Calculated properties

We ran r2SCAN meta-GGA on an O atom (bonded to 2 In and 1 Zn; 3.61 Å from the defect) at an O vacancy holding one H (charge -1; as H on metal; the missing O was bonded to 1 In and 2 Zn; nearest metals Zn at 1.7 Å, In at 1.9 Å, Zn at 2.0 Å, Zn at 3.1 Å and Zn at 3.4 Å) in In-Zn-O in the amorphous phase (In:Zn at. ratio 1:1) (remark: such values missed their lab check; a learned potential made the glass; it may ionize in a larger cell; metals trap two of the electrons, and in HSE06 such forms are almost never as stable as charge +1) and found that its oxygen-17 quadrupolar coupling C_Q is 3.66 MHz and its asymmetry parameter η of the electric field gradient tensor is 0.34.
We ran HSE06 hybrid DFT on Au on Si's site next to interstitial F in diamond cubic Si [Fd-3m] (in its lowest form at each charge) (remark: the spin is unsure) and found that its formation energy relative to the unstrained crystal at -1.5% hydrostatic volume strain, defect charge 0 is 152 meV, its formation energy relative to the unstrained crystal at +1.5% hydrostatic volume strain, defect charge 0 is -150 meV, its change in defect formation energy at -1% strain under uniaxial stress along [110] for charge state 0, most favorable orientation is 6 meV and its change in defect formation energy at +1% strain under uniaxial stress along [110] for charge state 0, most favorable orientation is -122 meV.
When the reaction Al(acac)(CH3)2* → Al(acac)(CH3)* + CH3* on Rh(100) (acac: acetylacetonate) is calculated with r2SCAN+rVV10//rev-vdW-DF2 (remark: the same calculation in rev-vdW-DF2 missed its lab check; the top lies below the separated reactants or products), the activation energy from the adsorbed reactant is -0.02 eV and the E_TS − E(gas-phase reactant) is -3.00 eV.
We ran r2SCAN meta-GGA on a Re_Mg center in MgO [Fm-3m] (in its lowest form at each charge) (remark: the supercell may bias an open shell's anisotropy; not checked against measurements) and found that its lower bound over defect orientations of the formation energy change per unit tensile biaxial strain in the (001) plane, charge +1, Fermi level at VBM is -76 meV/%, its maximum dE_f/dε over defect orientations for biaxial tensile strain in the (001) plane, q = +1, E_F at the VBM is -46 meV/%, its dE_f/dε for uniaxial stress ∥ [110] (ε > 0 in tension, q = +1, E_F = E_VBM, min. over orientations) is -36 meV/% and its max. dE_f/dε over orientations (uniaxial stress ∥ [110], tensile ε > 0, q = +1, E_F = E_VBM) is -22 meV/%.